Calculated properties

With optB88-vdW+U, we obtain for trigonal Cd5 Cu1 O6 [P31m] a net moment of 0.1 μB/atom.
Calculations on tetragonal Fe1 Ta5 [P4/mmm] with LAK yield a net moment of 0.1 μB/atom.
With GGA-PBEsol, we obtain for tetragonal Fe1 Ti5 Zn4 [P4/mmm] a net moment of 0.0 μB/atom.
With r²SCAN, we obtain for monoclinic Cl6 K1 Na1 Pu1 [Cm] (+1% (001) biaxial strain) a net moment of 0.4 μB/atom.